Calculated properties

## InGaZnO₄ in a low-density amorphous state at 4.75 g/cm³, H that isn't a hydroxyl's at an O vacancy holding one H (charge 0; with one electron trapped on metals)
LAK on r2SCAN geometries results
remark: not checked against measurements; a learned potential made the glass; such forms are almost never the stable ones; some sites may ionize in a larger cell
mean ¹H A_iso over 12 sites: 28 MHz
lowest isotropic hyperfine constant of ¹H across 12 sites: 2 MHz
¹H isotropic hyperfine parameter (upper end of the range over 12 sites): 99 MHz
¹H isotropic hyperfine coupling (A_iso) scatter (1σ, N = 12 sites): 35 MHz
isotropic ¹H hyperfine coupling (mean over the 4 sites where it's bonded to 1 Ga and 1 Zn): 11 MHz
isotropic ¹H hyperfine coupling (mean over the 4 sites where it's bonded to 1 In and 1 Ga): 30 MHz

## amorphous HfO₂/amorphous InGaZnO₄ heterostructure, Ga atom (bonded to 5 O at 1.83 to 2.04 Å; 2.6 Å from the defect's centre; 1.0 Å into the amorphous InGaZnO4 from the interface) at interstitial H (charge +1; 0.5 Å into the amorphous HfO2 from the interface) in a stack
HSE06 results
remark: one small model of the interface
gallium partial atomic charge (IAO scheme, ground state): 1.04 e

## amorphous InGaZnO_x (In/Ga/Zn molar ratio 2/1/1), O atom (bonded to 1 Ga and 2 Zn; 3.21 Å from the defect) at interstitial H (charge +1; as a hydroxyl; nearest metals Ga at 2.5 Å, Zn at 2.6 Å, In at 2.7 Å, Zn at 2.8 Å and In at 3.0 Å)
LAK on r2SCAN geometries results
remark: such values missed their lab check; a learned potential made the glass; includes a lasting rearrangement of the glass
¹⁷O quadrupole coupling constant (C_Q): 3.74 MHz

## gaseous Mo(NCMe)⁺, sextet, rearranged, cation of: (acetonitrile)molybdenum
ωB97X-D3(BJ) results
ZPE: 1.277 eV
lowest harmonic vibrational frequency: 115 cm⁻¹
maximum harmonic wavenumber ν̃_max: 3175 cm⁻¹

## the reaction TiCpCl3* + SiI3* → TiCpCl2* + SiClI3* on Si-terminated C54-TiSi2(111)
RPBE//rev-vdW-DF2 results
remark: DFT didn't follow the whole path; further bonds break past the saddle
energy barrier measured from the isolated adsorbed reactants: 1.62 eV

## gas-phase dissociative electron attachment e⁻ + SiPh(OMe) → SiPh + OCH3⁻
B2GP-PLYP-D3(BJ)//ωB97X-D3(BJ) results
remark: not checked against measurements
thermodynamic energy threshold E_thr at 0 K: 3.16 eV

## the aqueous cleavage of the Si-O bond of Si(OH)-O at a bridgehead of the cage Si(OSiH2O)3SiH (a cluster model of SiO2) by acid hydrolysis with H3O⁺, 3 further explicit waters, etchant at 1 mol/L, an alternative to the lowest path found, associative path
LC-ωPBE-D3(BJ)/SMD//B3LYP-D4 results
remark: this method missed its lab check; probably too high, as the hydronium must stay beside the bond
activation free energy at 25 °C (largest rise from the reactants or any earlier minimum): 94.7 kJ mol⁻¹

## non-crystalline Si₃N₄ with 4.3 surface NH₂ and 4.3 surface NH per square nanometer, reaction N-H* + HfCp2Me2 → N-Hf(C5H5)2Me* + CH4 (HfCp2Me2 = bis(cyclopentadienyl)dimethylhafnium) at a full inhibitor layer of acetylacetone (enol) (bound by Hacac + NH2* → C5H7O2* + NH3; 3.4 per nm²), A = 1.16 nm² per cell
optB88-vdW//r2SCAN+rVV10 results
remark: not checked against measurements; from a constrained structure, not a true saddle; its edge-sharing tetrahedra may be unusually reactive; one patch of a glass that a learned potential made; the slab has a lower form
saddle-point energy relative to the isolated reactants: 7.22 eV
surface reaction barrier starting from the adsorbed state: 8.14 eV
shift of the transition-state energy by the inhibitor, inhibited less uninhibited surface, each at its best site: 7.26 eV

## Cu (Fm3̄m), unsupported (100) film with a thickness of 1.07 nm, made, thickness: 6 atomic layers, top-side adsorbate: ordered H at 7.8 atoms/nm², temperature: 300 K, transport direction: [011]
r²SCAN results
remark: not checked against measurements
ballistic conductance divided by width (G_b/W): 10.2 G₀/nm
Sharvin conductance per unit area: 0.734 ×10¹⁵ S/m²
(G_bal/A)/(G_bal/A)_bulk: 0.625
σ/σ_bulk in the constant relaxation time approximation with τ = τ_bulk: 0.452
ballistic conductance normalized to the clean-film value in the same crystallographic direction: 0.644

## the gas-phase abstraction Ru(dmpd)2 + CH3 → Ru(CH3C(CH2)CHC(CH2)CH2)(dmpd) + CH4, dmpd: 2,4-dimethylpentadienyl
ωB97X-D3(BJ) results
activation entropy at 298 K and 1 bar relative to the separated reactants on the doublet surface: -127.0 J/(mol K)
zero-point energy correction to the activation enthalpy from separated reactants (doublet pathway): -3.7 kJ mol⁻¹

## a 4-atom Ag cluster on hydroxylated α-Al2O3(0001), with 15.3 bridging OH per nm², unreacted with the surface
GGA-PBEsol results
remark: the same calculation in r2SCAN+rVV10 missed its lab check; the flat form isn't level
energy of the heaped or upright form less the flat-lying form: -0.22 eV

## aqueous [Pt(NH3)(OH)(H2O)2]⁺, square planar, singlet
ωB97M-V/SMD//B3LYP-D4 with no outer waters results
HOMO energy: -9.459 eV
orbital energy of the possibly diffuse LUMO: 0.649 eV
implicit-solvent free energy of solvation: -333.7 kJ mol⁻¹
electric dipole moment with respect to the center of mass: 9.22 D